| Crystal | Space group | Theory | Result |
|---|---|---|---|
| Al1 Sn1 Sr1 | P6₃/mmc | r2SCAN | Al–Sn nearest-neighbor distance 2.77 Å; Sr–Al nearest-neighbor distance 3.18 Å; Sr–Sn nearest-neighbor distance 3.45 Å |
| Mg1 Pd3 Zn2 | P4/mmm | r2SCAN | Pd–Zn nearest-neighbor distance 2.62 Å; Mg–Pd nearest-neighbor distance 2.76 Å |
| Al4 Ga1 Rh1 Sc1 | P4/mmm | r2SCAN | Rh–Al nearest-neighbor distance 2.49 Å; Ga–Al nearest-neighbor distance 2.89 Å; Sc–Al nearest-neighbor distance 2.89 Å |
| Gd1 Ir3 O12 Ra4 | R3̄m | r2SCAN | Ir–O nearest-neighbor distance 1.95 Å; Gd–O nearest-neighbor distance 2.25 Å; Ra–O nearest-neighbor distance 2.95 Å |
| Au2 Mg2 Pd1 | C2/m | r2SCAN | Mg–Pd nearest-neighbor distance 2.72 Å; Mg–Au nearest-neighbor distance 2.74 Å |
| F6 Mg1 O2 V2 | P1 | r2SCAN+U | V–O nearest-neighbor distance 1.62 Å; V–F nearest-neighbor distance 1.83 Å; Mg–F nearest-neighbor distance 1.96 Å |
| Na2PuSn3Se6 | C2/m | r2SCAN+rVV10 | Pu–Se nearest-neighbor distance 2.83 Å; Sn–Se nearest-neighbor distance 2.89 Å; Na–Se nearest-neighbor distance 2.97 Å |
| Cl5 Cs1 Cu1 Rb2 | I422 | r2SCAN+U+rVV10 | Cu–Cl nearest-neighbor distance 2.24 Å; Rb–Cl nearest-neighbor distance 3.25 Å; Cs–Cl nearest-neighbor distance 3.45 Å |
| Cl6 N1 Y3 | P1̄ | r2SCAN | Y–N nearest-neighbor distance 2.20 Å; Y–Cl nearest-neighbor distance 2.63 Å |
| CsH3Se2O8 | P21/c | r2SCAN | H–O nearest-neighbor distance 1.01 Å; Se–O nearest-neighbor distance 1.60 Å; Cs–O nearest-neighbor distance 3.11 Å |
| Cl6 Ir1 Na1 Tl2 | Fm3̄m | r2SCAN+rVV10 | Ir–Cl nearest-neighbor distance 2.34 Å; Na–Cl nearest-neighbor distance 2.64 Å; Tl–Cl nearest-neighbor distance 3.53 Å |
| C₈H₆N₃NaO₂ | C2/c | r2SCAN+rVV10 | C–H nearest-neighbor distance 1.08 Å; C–O nearest-neighbor distance 1.25 Å; N–N nearest-neighbor distance 1.30 Å; C–N nearest-neighbor distance 1.35 Å; Na–O nearest-neighbor distance 2.24 Å |